Simulation summary

transition-state theory on optB88-vdW//r2SCAN+rVV10 (no better than guessing on published processes) predicts that the initial uptake of bis(ethylcyclopentadienyl)ruthenium after the inhibitor acetylacetone (enol) (100 Pa; a full layer wherever it stays) on Cu(111) (bare) versus SiOCH, represented by methylated amorphous SiO<sub>2</sub> with 2.8 Si–CH<sub>3</sub> and 1.4 OH per nm² (precursor at 10 Pa) (remark: r2SCAN+rVV10 missed its lab check on sticking probabilities; first steps on ideal surfaces, not a film's selectivity; one patch of a glass that a learned potential made; the limits are for a further step that takes 1 s or no time; the slab may have a lower form; this approach missed its lab check on selectivity; uptake on Cu(111) may be too high; uptake on SiOCH may be too high) has a lower limit of log10 of the uptake rate on Cu(111) over that on SiOCH (150 °C) of 9.4, a lower limit of log10 of the uptake rate on Cu(111) over that on SiOCH (250 °C) of 9.8, a lower limit of log10 of the uptake rate on Cu(111) over that on SiOCH (350 °C) of 7.6, a upper limit of log10 of the uptake rate on Cu(111) over that on SiOCH (150 °C) of 18.1, a upper limit of log10 of the uptake rate on Cu(111) over that on SiOCH (250 °C) of 13.2 and a upper limit of log10 of the uptake rate on Cu(111) over that on SiOCH (350 °C) of 10.4.